TaNb3V2C6 (space group C2/m), (100) surface, 13.8 Å film
functional: PET-MAD-S 1.6 (machine-learned potential)
specific surface energy: 3.34 J/m2

(11-20)-oriented γ-MoC surface, d_slab = 8.7 Å
functional: PBE
remark: doubtful: it includes the strain energy of another functional's geometry
specific surface energy: 3.39 J/m2

(0001)-oriented dhcp Pd surface, d_slab = 15.8 Å
functional: PET-MAD-S 1.6 (machine-learned potential)
specific surface energy: 1.53 J/m2
experimental value: Pd (fcc, Fm-3m): mean surface energy = 2.1 J/m²

(11-20)-oriented ordered In0.4Al0.6P0.4As0.6 surface (space group R3m, #160), d_slab = 8.2 Å
functional: PBE
specific surface energy: 0.59 J/m2

(010)-oriented Si2GeN4 surface (space group P21/m, #11), d_slab = 7.5 Å
functional: MACE-MPA-0 (machine-learned potential)
specific surface energy: 2.29 J/m2

(110)-oriented CoPtNi surface (space group I4mm, #107), d_slab = 3.7 Å
functional: PET-OMat-S (machine-learned potential)
specific surface energy: 2.16 J/m2

LaPd2As2 (space group I4/mmm), (100) surface, 10.6 Å film
functional: RPBE
remark: doubtful: it includes the strain energy of another functional's geometry
specific surface energy: 0.78 J/m2

(001)-oriented rocksalt ScN surface (space group Fm-3m, #225), d_slab = 11.2 Å
functional: SevenNet-0 (machine-learned potential)
specific surface energy: 1.13 J/m2

(001)-oriented Ta6Mo surface (space group C2/m, #12), d_slab = 21.7 Å
functional: PBE
remark: doubtful: it includes the strain energy of another functional's geometry
specific surface energy: 2.83 J/m2

(100)-oriented Co2Pd surface (space group Immm, #71), d_slab = 6.5 Å
functional: MEAM (force field)
specific surface energy: 2.20 J/m2

(100)-oriented β-Ga2O3 surface, d_slab = 11.9 Å
functional: PBEsol+D3(BJ)
remark: doubtful: it includes the strain energy of another functional's geometry
specific surface energy: 1.01 J/m2

LiC6 (space group P6/mmm), (10-10) surface, 11.2 Å film
functional: r2SCAN
specific surface energy: 4.00 J/m2

(100)-oriented In2GaP3 surface (space group I-4m2, #119), d_slab = 6.1 Å
functional: SevenNet-0 (machine-learned potential)
specific surface energy: 0.57 J/m2

(10-10)-oriented Pb2SnSeTe2 surface (space group P-3m1, #164), d_slab = 7.8 Å
functional: PBE
specific surface energy: 0.28 J/m2

(11-20)-oriented delafossite CuYO2 surface (space group R-3m, #166), d_slab = 5.3 Å
functional: SevenNet-0 (machine-learned potential)
specific surface energy: 0.95 J/m2

TaNbAsP (space group Imm2), (010) surface, 10.2 Å film
functional: PBEsol
specific surface energy: 2.79 J/m2

(11-20)-oriented Hg2PBr surface (space group R3m, #160), d_slab = 4.3 Å
functional: revPBE
specific surface energy: 0.08 J/m2

(100)-oriented ordered InP0.5As0.5 surface (space group Pmn21, #31), d_slab = 6.4 Å
functional: PET-OMat-S (machine-learned potential)
specific surface energy: 0.54 J/m2

(100)-oriented TlSe-type InTe surface, d_slab = 4.3 Å
functional: PET-MAD-S 1.6 (machine-learned potential)
specific surface energy: 0.19 J/m2

(10-10)-oriented Ga6AsP2Sb3 surface (space group P31m, #157), d_slab = 6.2 Å
functional: PET-MAD-S 1.6 (machine-learned potential)
specific surface energy: 0.54 J/m2

(100)-oriented D022 TiAl3 surface, d_slab = 7.7 Å
functional: LDA
remark: doubtful: it includes the strain energy of another functional's geometry
specific surface energy: 2.09 J/m2

(010)-oriented TiNbB2 surface (space group Amm2, #38), d_slab = 8.2 Å
functional: r2SCAN+rVV10+SOC
remark: doubtful: it includes the strain energy of another functional's geometry
specific surface energy: 3.99 J/m2

(100)-oriented ordered In0.5Ga0.5N surface (space group Pmn21, #31), d_slab = 6.8 Å
functional: PET-OMat-S (machine-learned potential)
specific surface energy: 1.25 J/m2

(010)-oriented CoFe surface (space group Cmmm, #65), d_slab = 10.0 Å
functional: PBEsol
specific surface energy: 2.62 J/m2